DFT results

- hcp Mg (space group P63/mmc): HSEsol (remark: the same as without the splitting, since it has no polar mode) highest Γ-point phonon frequency including LO-TO splitting 264 cm^-1